First-principles data

When BaGe5 (Imma) is calculated with r²SCAN, for the best-conducting or the mean polarisation, the lowest plasmon energy ħω_p (highest-conductivity or averaged polarization) is 13.00 eV.
We ran r²SCAN+rVV10 on LiCdBSe<sub>3</sub> (#4) and found that its total magnetic moment per atom is 0.00 μB/atom.
When Pb<sub>3</sub>(CN<sub>2</sub>)S<sub>2</sub> (#36) is calculated with r²SCAN+rVV10, the minimum optical phonon frequency at q = 0 is 19 cm^-1 and the maximum phonon frequency ω<sub>max</sub> at Γ (with NAC) is 2038 cm^-1.
When Si<sub>2</sub>(CN<sub>2</sub>)N<sub>2</sub> (#41) is calculated with HSE06 hybrid DFT, the calculated smallest direct band-gap energy E<sub>g</sub>,dir is 5.83 eV.
We ran r2SCAN meta-GGA on Zr5TiTe2 (C2) and found that its density is 7.08 g/cc, its energy above the lowest-energy combination of other phases is 45 meV per atom, its cohesive energy is 5.23 eV per atom and its DOS at the Fermi level is 0.73 per eV per atom.
When ZrTa<sub>2</sub>Tc<sub>2</sub>Os (#164) is calculated with r2SCAN meta-GGA, the electron-phonon resistivity at 300 K is 4.6 μΩ-cm.
When TlIn<sub>5</sub>S<sub>8</sub> (#8) is calculated with r2SCAN meta-GGA, the total magnetic moment per atom is 0.00 μB/atom.
When AgSb2Se3Cl (P21/m) is calculated with r²SCAN+rVV10 (remark: without LO-TO splitting), the highest Γ-point phonon frequency is 208 cm^-1.
We ran r²SCAN+rVV10 on BiMg<sub>3</sub>Br<sub>3</sub> (#221) and found that its total magnetic moment per atom is 0.00 μB/atom.
We ran phonons alone in r²SCAN, at 300 K on CaNiAl2 (Cmcm) and found that its electronic mean free path ℓ at T = 300 K calculated with r²SCAN is 9.6 nm.
We ran r²SCAN+rVV10 on LaTh<sub>3</sub> (#221) and found that its formation energy per atom is 0.04 eV per atom.
When La<sub>2</sub>Si<sub>2</sub>O<sub>7</sub> (lanthanum pyrosilicate) (#12) is calculated with r2SCAN meta-GGA, the formation energy per atom is -3.43 eV per atom.